Simulation summary

DFT (r2SCAN) gives a Zn atom (bonded to 5 O; 3.69 Å from the defect) at an O vacancy holding two H (charge +2; as one H on metal and a hydroxyl; the missing O was bonded to 3 In and 1 Ga; nearest metals In at 2.1 Å, In at 2.2 Å, Ga at 2.3 Å, In at 2.4 Å and Ga at 3.4 Å) in amorphous InGaZnO4 (remark: such values missed their lab check; a learned potential made the glass) a C_Q(⁶⁷Zn) of -22.6 MHz and a η (EFG) of 0.67.